r²SCAN gives TiPt intermetallic in Cmcm a L* of 77, a CIELAB red-green coordinate a* of 3, a color parameter b* of 2 and a chroma (C*$_{ab}$) of 4.